Computed values

compound, symmetry, case, functional, remark, result
amorphous indium gallium oxide with an atomic In:Ga ratio of 2:1, -, "In atom (bonded to 6 O at 2.04 to 2.48 Å), defect-free, quenched sample 8", r2SCAN meta-GGA, "such values missed their lab check, which had only other elements; a learned potential made the glass", C_Q(¹¹⁵In) -188 MHz; asymmetry η_Q of the quadrupole coupling tensor 0.28
the gas-phase dissociative ionization e⁻ + BMe3(SMe2) → BMe3⁺ + Me2S + 2 e⁻, -, -, ωB97M-V//ωB97X-D3(BJ), not checked against measurements, 0 K thermochemical limit for the reaction 10.06 eV
amorphous indium zinc oxide with an atomic In:Zn ratio of 5:1, -, "O atom (bonded to 3 In at 2.11 to 2.15 Å), defect-free, quenched sample 3", HSE06 on r2SCAN geometries, such values missed their lab check; a learned potential made the glass, ¹⁷O quadrupole coupling constant (C_Q) 5.21 MHz
decomposition of surface-bound MoO2I2 to surface-bound MoO2I and I on Mo(110) with 3.6 coadsorbed C2H5 per nm², -, 1.12 nm² cell, harmonic transition-state theory on r2SCAN+rVV10//rev-vdW-DF2, "the same calculation in rev-vdW-DF2 missed its lab check on clean surfaces' barriers; the layer rearranges into a higher form than its reference, and a lower one may exist; no saddle, as the path falls straight to the products; may be too fast, as any rise to the separated fragments isn't counted", decadic logarithm of the forward rate coefficient in s⁻¹ at 200 °C 11.7; decadic logarithm of the forward rate coefficient in s⁻¹ at 300 °C 11.9; decadic logarithm of the forward rate coefficient in s⁻¹ at 400 °C 12.0; log10 of the unblocked reaction probability per gas-surface encounter at 300 °C (no blocking by the layer) 0.0
ZrSi2, Cmcm, "Cl trapped at a vacancy of Zr, Cl next to 3 Zr and 7 Si, host Si displaced off the lattice sites", PBEsol on rescaled r2SCAN geometries, not checked against measurements, "ZPE-uncorrected E_bind(Cl_i–vacancy) with attraction taken as positive 2.28 eV; energy released when the vacancy captures an interstitial Cl atom (positive if exothermic, with r²SCAN zero-point correction) 2.29 eV"
a-In–Ga–Zn–O with cation ratio In:Ga:Zn = 3:2:1, -, "In atom (bonded to 5 O; 3.42 Å from the defect) at an O vacancy (charge +2; the missing O was bonded to 1 In and 2 Ga; nearest metals Ga at 1.7 Å, In at 2.4 Å, Ga at 2.9 Å, Ga at 3.0 Å and In at 3.4 Å)", r2SCAN meta-GGA, "such values missed their lab check, which had only other elements; a learned potential made the glass; includes a lasting rearrangement of the glass", C_Q(¹¹⁵In) -75 MHz; asymmetry η_Q of the quadrupole coupling tensor 0.73
magnesium monoxide, No. 225, "H_i–F_O complex, charge 0, C3v symmetry, atom: the defect's F, with 1 H and 3 Mg as neighbours", r2SCAN meta-GGA, -, on-site force constant along the stiffest axis (all other atoms fixed) 13.2 eV/Å²; on-site force constant along the intermediate principal axis (all other atoms fixed) 13.1 eV/Å²; self-force constant along the softest principal axis with the rest of the lattice frozen 13.0 eV/Å²
baddeleyite-type hafnium(IV) oxide, -, "Ta_Hf–C_O complex, charge -2, spin 1/2, on the O site with 4 Hf at a mean 2.20 Å, about C1 symmetry, nucleus: O with 2 Hf at 2.03 to 2.11 Å and 1 Ta at 2.08 Å, 2.08 Å from the atom with the most spin", r2SCAN on HSE06 geometries, -, ¹⁷O quadrupolar coupling constant C_Q -1.54 MHz; Voronoi spin population of the atom 0.040 electrons
antipolar orthorhombic (Pbca) Hf0.5Zr0.5O2 with C on 3.12% of the anion sites and compensating vacancies on 3.12% of the O sites, -, "stress-free, one quasi-random Hf16Zr16C2O60 cell", DFT-LDA, not checked against measurements, total energy difference with respect to the polar Pca2_1 polymorph -6.5 meV per formula unit
RuCp2 adsorbed on Ru(0001) precovered with 3.8 CO per nm², -, 1.59 nm² cell, rev-vdW-DF2, this method missed its lab check on clean surfaces, adsorption energy (negative values indicate binding) -1.45 eV; change in adsorption energy relative to the clean surface (positive = weaker binding) -0.33 eV
non-crystalline SiOCN with 11 atom % H (represented by Si40O40N18C10H14), -, "reaction Si-N + HBr → Si-Br + H-N of one molecule with one Si-N bond, at one 1.75 Å bond picked for a low transition state and for a low product, with the attacked Si bonded to 2 O and 2 N, and the leaving N to 3 Si at angles of 125° and 126° to the bond", r2SCAN+rVV10, "the glass is a bond-switching model; the highest of 2 saddles; rough, as the saddle's unstable mode wasn't resolved", ZPE(TS) − ZPE(free gas) − ZPE(empty glass) 0.14 eV
a regular O atom near the interface of GeO2 on Ge(001), -, "0.6 Å into the amorphous GeO2 from interface 1, total charge +1, reaction: H in a bond of the channel → H on the interface's O", HISS, one path at one site in one model; an end point may not be fully relaxed; the path dips below its start; the reactants have a lower arrangement; not checked against measurements, total-energy change from initial to final state -1.39 eV